[r²SCAN-D4//ωB97X-D3(BJ)] gas-phase dissociative electron attachment e⁻ + BBr3(NCMe) → BBr3⁻ + MeCN, NCMe: acetonitrile (remark: not checked against measurements): thermochemical threshold energy at 0 K = -0.54 eV
[CCSD(T)//ωB97X-D3(BJ)] gas-phase dissociative ionization e⁻ + InH(OMe) → In(OMe)⁺ + H + 2 e⁻ (remark: not checked against measurements): thermochemical threshold energy at 0 K = 9.20 eV
[CCSD(T)//ωB97X-D3(BJ)] SnCl2(OH)⁺ + OH + 2e⁻ channel in electron ionization of gas-phase SnCl2(OH)2 (remark: not checked against measurements): thermochemical threshold energy at 0 K = 12.23 eV
[B2GP-PLYP-D3(BJ)//ωB97X-D3(BJ)] the gas-phase dissociative ionization e⁻ + Ir(Me-amd)(CO) → Ir(CO)⁺ + Me-amd + 2 e⁻, Me-amd: N,N'-dimethylacetamidinato (remark: not checked against measurements): thermochemical threshold energy at 0 K = 12.53 eV